1. ZnSnO<sub>3</sub> with an amorphous structure, reaction Sn-O + HF → Sn-F + H-O of one molecule with one Sn-O bond, in the product, for one typical 2.04 Å Sn–O bond, with the attacked Sn bonded to 6 O and the leaving O to 2 Sn and 1 Zn at 127° and 128° to the bond: r²SCAN+rVV10 (remark: a learned potential made the glass; other bonds change too; the molecule falls apart with no barrier; the attacked bond doesn't fully break) Bader charge of the attacked Sn 2.55 e, Bader charge of the leaving O -1.32 e, Bader charge of the molecule's F -0.78 e, Bader charge of the transferred H 0.64 e